HISS + one-dimensional multiphonon theory with HSE06 coupling run on low quartz (SiO2), C_O defect, total magnetization (μB): 1 for q = +1, 2 for q = 0, metastable minimum for q = 0 (remark: one charge is never the lowest (negative U); one vibration describes it poorly; from an extrapolated curve; near or past the s-wave limit, so it only shows fast capture; such values missed their lab check badly, and real capture can be far faster) finished: σn (direct multiphonon, 300 K, q = +1) = 3.4e-13 cm²
HSE06 + one-dimensional multiphonon theory run on GaAs, V_Ga defect, total magnetic moment 3 μB for q = 0 and 2 μB for q = -1 (remark: the spin is unsure; from an extrapolated curve; other routes probably dominate; such values missed their lab check badly, and real capture can be far faster) finished: σn (direct multiphonon, 300 K, q = 0) = 2.5e-24 cm², σn (direct multiphonon, 450 K, q = 0) = 4.8e-22 cm², nonradiative electron capture coefficient at 300 K, direct multiphonon emission, for a center initially in charge state 0 = 1.2e-16 cm³/s
DD-r2SCAN + one-dimensional multiphonon theory with HSE06 coupling run on GaN, nearest-neighbor Sc_Ga–V_Ga pair, total magnetic moment 1 μB for q = -2 and 0 μB for q = -3 (remark: such values missed their lab check badly, and real capture can be far faster) finished: σn (direct multiphonon, 300 K, q = -2) = 7.7e-21 cm²
r2SCAN + one-dimensional multiphonon theory with HSE06 coupling run on monoclinic HfO2, Se_O defect, O site with Hf coordination number 3 and average bond distance 2.08 Å, supercell moment 0 μB for charge +2, 1 μB for charge +1 (remark: it has rearranged away from the named sites; one charge is never the lowest (negative U); the host also self-traps holes; depends on where the coupling is taken; such values missed their lab check badly, and real capture can be far faster) finished: hole capture cross section by direct multiphonon emission at 300 K for the defect in charge state +1 = 2.4e-17 cm²
r2SCAN + one-dimensional multiphonon theory with HSE06 coupling run on monoclinic ZrO2 (P21/c), Si on Zr's site, net spin 0 μB at charge 0 and 1 μB at charge -1, in a metastable form at charge 0 (remark: from an extrapolated curve; such values missed their lab check badly, and real capture can be far faster) finished: σn (direct multiphonon, 300 K, q = 0) = 3.3e-19 cm²
DD-r2SCAN + one-dimensional multiphonon theory with HSE06 coupling run on bixbyite In2O3 (Ia-3), Cu on In's site, on the In site with 6 O neighbours at a mean 2.18 Å, net spin 2 μB at charge 0 and 1 μB at charge -1, in a metastable form at charge -1 (remark: from an extrapolated curve; such values missed their lab check badly, and real capture can be far faster) finished: σn (direct multiphonon, 300 K, q = 0) = 5.7e-16 cm²
DD-r2SCAN + one-dimensional multiphonon theory with HSE06 coupling run on hexagonal La2O3 (P-3m1), Mn on La's site, net spin 2 μB at charge +2 and 3 μB at charge +1 (remark: one charge is never the lowest (negative U); the host also self-traps holes; from an extrapolated curve; such values missed their lab check badly, and real capture can be far faster) finished: hole capture cross section by direct multiphonon emission at 300 K for the defect in charge state +1 = 2.6e-17 cm²
HSE06 + one-dimensional multiphonon theory run on beta-Si3N4 (P6_3/m), vanadium atom occupying a Si lattice site, total magnetic moment 1 μB for q = 0 and 2 μB for q = -1 (remark: other routes probably dominate; depends on where the coupling is taken; such values missed their lab check badly, and real capture can be far faster) finished: hole capture cross section by direct multiphonon emission at 300 K for the defect in charge state -1 = 1.2e-21 cm², hole capture cross section by direct multiphonon emission at 150 K for the defect in charge state -1 = 1.2e-21 cm², hole capture cross section by direct multiphonon emission at 450 K for the defect in charge state -1 = 2.5e-21 cm², direct multiphonon rate coefficient for hole capture at T = 300 K into the defect with initial charge q = -1 = 1.4e-14 cm³/s, thermal activation energy of σp near 300 K, hole capture by the defect in charge state -1 = 0.03 eV
r2SCAN + one-dimensional multiphonon theory with HSE06 coupling run on α-Al2O3 (R-3c), vacancy of O, net spin 0 μB at charge +2 and 1 μB at charge +1 (remark: other routes probably dominate; such values missed their lab check badly, and real capture can be far faster) finished: σn (direct multiphonon, 300 K, q = +2) = 2e-23 cm², hole capture cross section by direct multiphonon emission at 300 K for the defect in charge state +1 = 1.2e-23 cm²
HSE06 + one-dimensional multiphonon theory run on monoclinic ZnGaInO4 (P2/m), V_Ga defect, cation-ordered cell, M = 1 μB at charge -2, M = 0 μB at charge -3 (remark: one charge is never the lowest (negative U); the same atoms are lower as another defect; the carrier changes its orbital on the way; other routes probably dominate; such values missed their lab check badly, and real capture can be far faster) finished: σn (direct multiphonon, 300 K, q = -2) = 3.6e-20 cm², σn (direct multiphonon, 150 K, q = -2) = 6.7e-21 cm², σn (direct multiphonon, 450 K, q = -2) = 7e-20 cm², nonradiative electron capture coefficient at 300 K, direct multiphonon emission, for a center initially in charge state -2 = 8.3e-13 cm³/s, apparent activation energy for thermally activated electron capture, from σn(T) near 300 K, capture at charge -2 = 0.05 eV
r2SCAN + one-dimensional multiphonon theory with HSE06 coupling run on Si, Fe_Si defect, total magnetic moment 4 μB for q = 0 and 5 μB for q = -1 (remark: the spin is unsure; other routes probably dominate; such values missed their lab check badly, and real capture can be far faster) finished: σn (direct multiphonon, 300 K, q = 0) = 5.8e-20 cm²
HISS + one-dimensional multiphonon theory with HSE06 coupling run on CuAu-I ordered InGaAs2 (P-4m2), Ir on Ga's site, net spin 0 μB at charge +2 and 1 μB at charge +1 (remark: such values missed their lab check badly, and real capture can be far faster) finished: hole capture cross section by direct multiphonon emission at 300 K for the defect in charge state +1 = 1.2e-15 cm²
HSE06 + one-dimensional multiphonon theory run on 4H-SiC, nearest-neighbor Ga_Si–V_C pair, at the hexagonal Si site and the quasi-cubic C site, total magnetic moment 1 μB (charge 0) and 0 μB (charge -1), metastable state of charge 0 (remark: other routes probably dominate; such values missed their lab check badly, and real capture can be far faster) finished: hole capture cross section by direct multiphonon emission at 300 K for the defect in charge state -1 = 3.4e-24 cm², hole capture cross section by direct multiphonon emission at 450 K for the defect in charge state -1 = 2.1e-23 cm², direct multiphonon rate coefficient for hole capture at T = 300 K into the defect with initial charge q = -1 = 3.1e-17 cm³/s, thermal activation energy of σp near 300 K, hole capture by the defect in charge state -1 = 0.09 eV
r2SCAN + one-dimensional multiphonon theory with HSE06 coupling run on zinc-blende SiGe (F-43m), F_i defect, alloy with ordered site occupancy, spin-only moment 0 μ_B at charge state +1, 1 μ_B at charge state 0 (remark: the same atoms are lower as another defect; one charge is never the lowest (negative U); such values missed their lab check badly, and real capture can be far faster) finished: hole capture cross section by direct multiphonon emission at 300 K for the defect in charge state 0 = 3.4e-16 cm²
HISS + one-dimensional multiphonon theory with HSE06 coupling run on Ge, Nb_Ge defect, total magnetic moment 1 μB for q = 0 and 2 μB for q = -1 (remark: from an extrapolated curve; other routes probably dominate; such values missed their lab check badly, and real capture can be far faster) finished: hole capture cross section by direct multiphonon emission at 300 K for the defect in charge state -1 = 8.2e-23 cm²
HISS + one-dimensional multiphonon theory with HSE06 coupling run on InP, Ga_P defect, total magnetic moment 3 μB for q = +1 and 2 μB for q = 0 (remark: the same atoms are lower as another defect; the spin is unsure; from an extrapolated curve; other routes probably dominate; such values missed their lab check badly, and real capture can be far faster) finished: σn (direct multiphonon, 300 K, q = +1) = 9.5e-22 cm²
r2SCAN + one-dimensional multiphonon theory with HSE06 coupling run on HfZrO4 (Pc), Y on Hf's site, net spin 2 μB at charge +1 and 1 μB at charge 0, in a metastable form at charge 0 (remark: the same atoms are lower as another defect; one charge would lose its carrier to a band; the host also self-traps holes; from an extrapolated curve; near or past the s-wave limit, so it only shows fast capture; such values missed their lab check badly, and real capture can be far faster) finished: hole capture cross section by direct multiphonon emission at 300 K for the defect in charge state 0 = 2.1e-17 cm²
HISS + one-dimensional multiphonon theory with HSE06 coupling run on beta-Ga2O3 (C2/m), Fe on Ga's site, on the Ga site with 6 O neighbours at a mean 2.00 Å, net spin 5 μB at charge 0 and 4 μB at charge -1 (remark: this level is far from its measurements; such values missed their lab check badly, and real capture can be far faster) finished: σn (direct multiphonon, 300 K, q = 0) = 4.4e-16 cm²